DD-PBE0 on HSE06 geometries predicts that silver on a lattice site in cubic diamond (carbon) (charge +2, spin 1/2, about C3v symmetry, nucleus: C with 4 C at 1.52 to 1.54 Å, 5.45 Å from the atom with the most spin, mean of 3 alike) has a carbon-13 contact hyperfine coupling of 5.61 MHz, an axial component b of the carbon-13 hyperfine tensor (A∥ = a + 2b) of 1.00 MHz and a net spin within the atom's Voronoi cell of 0.007 electrons.